Simulation summary

At the r2SCAN level, the Au_i defect in alpha-trisilicon tetranitride (remark: the spin is unsure; a lower state may be missing) shows an unpaired electron count at charge +1 of 0.0, an unpaired electron count at charge 0 of 1, an unpaired electron count at charge -1 of 0.0, an unpaired electron count at charge -3 of 0.0, an unpaired electron count at charge -5 of 0.0 and an Au local moment for q = 0 (PAW sphere) of 0.36 Bohr magnetons. According to r2SCAN+rVV10, a vanadium-on-Cd substitution in sphalerite-type cadmium(II) telluride has an unpaired electron count at charge +1 of 2, an unpaired electron count at charge 0 of 3, a V local moment for q = +1 (PAW sphere) of 2.07 Bohr magnetons and a V local moment for q = 0 (PAW sphere) of 2.55 Bohr magnetons. At the r2SCAN level, the C_Al defect in alpha-aluminium oxide shows an unpaired electron count at charge +1 of 0.0, an unpaired electron count at charge 0 of 1, an unpaired electron count at charge -1 of 0.0, an unpaired electron count at charge -2 of 1, an unpaired electron count at charge -3 of 0.0 and an unpaired electron count at charge -4 of 1. At the r2SCAN level, the Be_Si defect in sinoite (disilicon dinitride oxide) (remark: the spin is unsure) shows an unpaired electron count at charge 0 of 2, an unpaired electron count at charge -1 of 1, an unpaired electron count at charge -2 of 0.0 and a Be local moment for q = 0 (PAW sphere) of -0.03 Bohr magnetons. At the r2SCAN level, Ti on Y's site in YAG (Y3Al5O12) in Ia-3d (remark: the spin is unsure) shows an unpaired electron count at charge +1 of 0.0, an unpaired electron count at charge 0 of 1, an unpaired electron count at charge -1 of 2, a Ti local moment for q = 0 (PAW sphere) of 0.92 Bohr magnetons and a Ti local moment for q = -1 (PAW sphere) of 1.66 Bohr magnetons. According to r2SCAN+rVV10, the Si_Se defect in monoclinic arsenic(III) selenide (4e Wyckoff site, 2 As neighbours, mean distance 2.43 Å) has an unpaired electron count at charge +2 of 0.0, an unpaired electron count at charge +1 of 1, an unpaired electron count at charge 0 of 0.0, an unpaired electron count at charge -1 of 1, an unpaired electron count at charge -2 of 0.0 and a Si local moment for q = +1 (PAW sphere) of 0.01 Bohr magnetons. According to r2SCAN+rVV10, the Cu_Cd defect in wurtzite cadmium(II) selenide in P6_3mc, hexagonal has an unpaired electron count at charge 0 of 1 and an unpaired electron count at charge -1 of 0.0. According to r2SCAN+rVV10, interstitial Ru in GeAsSe in Pnna (remark: the spin is unsure; a lower state may be missing) has an unpaired electron count at charge +2 of 0.0, an unpaired electron count at charge +1 of 1, an unpaired electron count at charge 0 of 0.0, an unpaired electron count at charge -1 of 1, an unpaired electron count at charge -3 of 1 and a Ru local moment for q = +1 (PAW sphere) of 0.26 Bohr magnetons. At the r2SCAN level, the Cl_i defect in ferroelectric lithium metatantalate in R3c, rhombohedral (remark: a lower state may be missing; the spin is unsure; the guest may have taken a host atom's site) shows an unpaired electron count at charge +3 of 0.0, an unpaired electron count at charge +2 of 1, an unpaired electron count at charge +1 of 0.0 and a Cl local moment for q = +2 (PAW sphere) of 0.38 Bohr magnetons. According to r2SCAN+rVV10, the P_Al defect in zinc-blende aluminium antimonide has an unpaired electron count at charge +2 of 0.0, an unpaired electron count at charge +1 of 1, an unpaired electron count at charge 0 of 0.0, an unpaired electron count at charge -1 of 1, a P local moment for q = +1 (PAW sphere) of 0.10 Bohr magnetons and a P local moment for q = -1 (PAW sphere) of 0.21 Bohr magnetons. At the r2SCAN level, the Na_Al defect in zinc-blende aluminium arsenide shows an unpaired electron count at charge +1 of 1, an unpaired electron count at charge 0 of 0.0, an unpaired electron count at charge -1 of 1, an unpaired electron count at charge -2 of 0.0 and a Na local moment for q = +1 (PAW sphere) of 0.00 Bohr magnetons. At the r2SCAN level, the Ta_B defect in cubic BN (boron nitride) in F-43m, cubic (remark: the spin is unsure) shows an unpaired electron count at charge +2 of 0.0, an unpaired electron count at charge +1 of 1, an unpaired electron count at charge 0 of 2, a Ta local moment for q = +1 (PAW sphere) of 0.71 Bohr magnetons and a Ta local moment for q = 0 (PAW sphere) of 1.36 Bohr magnetons.